{"formula": "Zn₂Ni₃Ge", "sg": "Cmmm", "xc": "r²SCAN", "colour parameter L*": 75, "color coordinate a*": 0.00, "b* (CIELAB color)": 10, "C*": 10}